Computed values

compound, symmetry, functional, calculated band gap [eV]
BSe (boron monoselenide), P-3m1, revM11, 7.4